Computed values

isolated Ge adatom on W(110)
functional: r²SCAN+rVV10
remark: not checked against measurements
energy of adsorption from the free atom (negative for stable adsorption): -5.462 eV

magnesium aluminum oxide spinel (Fd-3m, no. 227), Bi<sub>Mg</sub> defect
functional: HSE06
remark: spin-orbit coupling matters here, and is left out; the carriers may be the host's own; a charge may not be stable; the host's gap may be too narrow
(+3/+2) triple donor level above the valence band: 0.78 eV
(+3/+2) triple donor level below the conduction band: 6.40 eV

H<sub>3</sub>O⁺-driven hydrolytic Si–C bond breaking in aqueous solution for Si(OH)<sub>3</sub>–C<sub>2</sub>H<sub>5</sub>, a cluster model of an unexposed or plasma-treated low-k film, reactants plus 3 explicit H2O, etchant conc. 1 M, dissociative mechanism
functional: DLPNO-CCSD(T)/CBS//B3LYP-D4 plus ωB97M-V/SMD solvation
remark: this method missed its lab check; no saddle was found, so a constrained structure stands in for it; probably too high, as the hydronium must stay beside the bond
ΔG<sub>TS2</sub> relative to the free reactants (Si-O bond forming, T = 25 °C): 148.2 kJ mol⁻¹

amorphous InGaZnO4, O atom (bonded to 3 In and 1 Zn; 2.53 Å from the defect) at an O vacancy with one H 3.4 Å away (charge -1; as H on metal; the missing O was bonded to 3 In and 1 Ga; the metals nearest to the vacant site are Ga at 1.5 Å, Zn at 1.9 Å, Ga at 2.2 Å, Zn at 3.2 Å and Ga at 3.3 Å)
functional: r2SCAN
remark: such values missed their lab check; a learned potential made the glass; metals trap two of the electrons, and in HSE06 such forms are almost never as stable as charge +1
¹⁷O quadrupole coupling constant (C_Q): 3.06 MHz
EFG asymmetry parameter η: 0.60

O vacancy near the interface of orthorhombic HfO<sub>2</sub>(100) on amorphous SiO<sub>2</sub>, distance into orthorhombic HfO<sub>2</sub> from interface 2: 4.5 Å, site with 3 Hf bonds
functional: HSE06
remark: one site in one model
total spin magnetization in charge state +2: 0.00 μB
minimum Hf–Hf distance across the vacancy (q = +2): 3.78 Å

WCl5 adsorbed on fluorinated β-Ga2O3(010), with 2.9 terminal F and 8.7 bridging F per nm², coverage 0.73 per nm², intact
functional: ωB97M-V//r²SCAN+rVV10
remark: not checked against measurements; the surface is metastable, as it has a lower form; at best metastable, as a reacted form is lower in r2SCAN+rVV10; a bond of the surface opens
electronic adsorption energy ΔE<sub>ads</sub>, exothermic negative: -2.35 eV

MgZnO2 (Pmc21), W on Mg's site, an ordered alloy
functional: HSE06
PL FWHM (300 K, electron capture, initial charge +3): 0.75 eV

gaseous SbMe2(NCO), name: (isocyanato)dimethylantimony
functional: binary-encounter-Bethe (BEB) theory on G0W0 levels//ωB97X-D3(BJ)
remark: not checked against measurements
incident electron energy at maximum ionization cross section: 74 eV

wurtzite CdS (P63mc), vanadium (V, which isn't a vacancy) on Cd's site
functional: r²SCAN+rVV10
d<sub>min</sub>(V–S), q = 0: 2.41 Å
off-center displacement of V (charge state 0): 0.13 Å

calcia (Fm-3m, no. 225), sheared along [1-10] on (110), cell otherwise free to relax
functional: RPBE
remark: the same calculation in r2SCAN missed its lab check; in r2SCAN an instability sets in before the peak
theoretical strength in shear τ<sub>th</sub> (first local maximum of the Cauchy stress): 8.39 GPa

silylated a-SiO<sub>2</sub> (OSiMe3: 2.1 nm⁻², OH: 2.1 nm⁻²), etch step (*O)3Si(OH) + HF(g) + H2O(g) → (*O)2SiF(OH) + *OH + H2O(g) (HF breaking the Si-O back bond, with H2O as the proton's relay), scission of the 1.61 Å bond at the Si with starting Si-O bonds of 1.60, 1.61, 1.62 and 1.65 Å, in-plane cell area 1.45 nm²
functional: HSE06-D3(BJ)//r²SCAN+rVV10 with a CCSD(T) cluster correction
remark: not checked against measurements; a better way to the gas may need less; one patch of a glass that a learned potential made; one site of one small amorphous model; the product is barely a minimum
desorption energy E<sub>des</sub> of the volatile product: 0.37 eV

gas-phase ligand-exchange reaction GeH<sub>2</sub>Cl<sub>2</sub> + BH<sub>3</sub> → GeH<sub>3</sub>Cl + BH<sub>2</sub>Cl
functional: CCSD(T)//ωB97X-D3(BJ)
remark: not checked against measurements
298 K reaction enthalpy: -30.1 kJ mol⁻¹

amorphous multicomponent oxide with In, Ga and Zn cations in a mole ratio of 3:2:1, Ga atom (bonded to 5 O; to 4 O without the defect; 3.95 Å from the defect) at an O vacancy holding one H (charge +1; as H on metal; the missing O was bonded to 3 In and 1 Ga; nearest metals In at 2.1 Å, In at 2.3 Å, In at 2.3 Å, Ga at 2.4 Å and Ga at 3.7 Å)
functional: HSE06 on r²SCAN geometries
remark: such values missed their lab check; a learned potential made the glass
quadrupole interaction constant C_Q of the ⁷¹Ga nucleus: -8.3 MHz

bare (0001)-oriented ruthenium surface, C atom (bonded to 3 H and Al) of intact adsorbed AlMeCl2, coverage 0.99 × 10¹⁴ cm⁻²
functional: r²SCAN+rVV10
remark: at best metastable, as a reacted form is lower
d(C–H): 1.09 Å
d(C–Al): 1.95 Å
Δz above the uppermost heavy atom of the adsorbate-free surface: 3.8 Å

strontium interstitial in amorphous Si<sub>2</sub>N<sub>2</sub>O, q = +2, midgap Fermi level, mean over the most stable site in each supercell
functional: PBEsol on r²SCAN geometries
remark: not checked against measurements; a learned potential made the glass; the guest binds to a flaw of the glass in some cells
solution energy relative to bulk Sr: -1.74 eV
E<sub>sol</sub> (ref. free Sr atom): -3.55 eV

zirconium oxide (Pca2<sub>1</sub>, no. 29), polar o-phase (b < c < a setting), (001)[010] shear, remaining stresses relaxed
functional: RPBE
remark: past the peak, where the crystal may have given way
τ<sub>true</sub>(γ = 9.2%): 5.26 GPa

defect complex of Fe_In and H near the interface of amorphous HfO<sub>2</sub> on amorphous In<sub>2</sub>O<sub>3</sub>, 3.0 Å from interface 1 on the amorphous In<sub>2</sub>O<sub>3</sub> side
functional: TASK
remark: one site in one model; a metastable level in HSE06; the glass itself may hold the carrier; not checked against measurements
ε(+2/+1) − E<sub>VBM</sub>, a-In<sub>2</sub>O<sub>3</sub>: 0.74 eV

free-standing (101) slab of tetragonal (P42/nmc) ZrO<sub>2</sub> with 6 cation layers, indexed on a 3.6 × 3.6 × 5.2 Å cell, 1×2 supercell, clean, 1 Si substituting for Zr per 91 Å² cell in the outermost cation layer
functional: r²SCAN+rVV10
remark: this method missed its lab check
energy of segregation from the middle of the slab (negative if exothermic): -0.255 eV per Si

4H-SiC (P63mc), B on Si's site next to C on Si's site, 4H polytype, charge +1, on the Si site with 4 C at 1.88 to 1.89 Å, atom: Si with 4 C at 1.86 to 1.95 Å, 3.1 Å from the defect
functional: r²SCAN ΔSCF
remark: such values missed their lab check; the frozen core may make Si's shifts 10 to 20% too large
Si 2p core-level shift relative to the same site in the perfect crystal: 0.53 eV
ΔE<sub>B</sub>(Si 2p) relative to the perfect-crystal Si site average: 0.51 eV
Si 2p initial-state CLS vs. the equivalent site in defect-free bulk: 0.60 eV
final-state contribution to the Si 2p core-level shift relative to the same site in the perfect crystal: -0.07 eV

aluminium antimonide (F-43m, no. 216), cleavage fracture on (111) planes, split across an interplanar gap of 2.67 Å, exposing aluminum on one face and antimony on the opposite face
functional: r2SCAN
normal traction T<sub>n</sub> at rigid opening δ = 0.15 Å: 6.68 GPa
normal traction T<sub>n</sub> at rigid opening δ = 0.3 Å: 10.4 GPa
normal traction T<sub>n</sub> at rigid opening δ = 0.45 Å: 12.3 GPa
normal traction T<sub>n</sub> at rigid opening δ = 0.6 Å: 13.0 GPa
normal traction T<sub>n</sub> at rigid opening δ = 0.66 Å: 13.1 GPa
normal traction T<sub>n</sub> at rigid opening δ = 0.8 Å: 12.9 GPa

Ta4N5 (I4/m), interstitial Ir
functional: optB86b-vdW on r²SCAN geometries
remark: not checked against measurements
solution energy of Ir relative to bulk Ir: 4.25 eV

reaction Ti(N(CH3)2)2Cl2* → Ti(CH3NCH2)(N(CH3)2)Cl2* + H* on Al-terminated γ-TiAl(110) precovered with 6.6 H per nm², cell cross-section 1.37 nm^2
functional: RPBE//rev-vdW-DF2
remark: the layer has a lower arrangement that the search missed; counts from the reactant's rearranged layer; the top may be too high, as its layer is in a higher form than the reactant's
energy of the activated complex relative to the reactant in the gas phase: 1.11 eV
transition-state destabilization relative to the clean surface, both energies referenced to the gas (positive = less stable): 0.06 eV

amorphous Si<sub>2</sub>N<sub>2</sub>O surface carrying 1.7 NH<sub>2</sub>, 3.4 OH and 3.4 NH per nm², with 3.4 HF per nm² adsorbed, 1.18 nm^2 surface supercell
functional: RPBE//r²SCAN+rVV10
remark: a rebuilt layer, which a real surface needn't reach; one patch of a glass that a learned potential made; the starting surface has a lower form
vacuum level shift relative to the unmodified surface, referenced to the electrostatic potential deep in the slab: -0.20 eV

bare (111)-oriented aluminum surface, surface Al atom (bonded to 5 Al, and to C of the adsorbate; 0.4 Å above the adsorbate-free surface's top heavy atom) beside reacted Mo(CO)6 (split into C6MoO5 (on Al) and O (on Al)), coverage 0.91 × 10¹⁴ cm⁻²
functional: PBEsol ΔSCF on r²SCAN+rVV10 geometries
remark: its lab check passed, but had no case like this; other products may be lower
binding energy of the Al 2p3/2 photoemission line (zero at the Fermi level, calibrated using one measured line): 72.62 eV
ΔBE(Al 2p3/2) vs. the substrate peak: -0.02 eV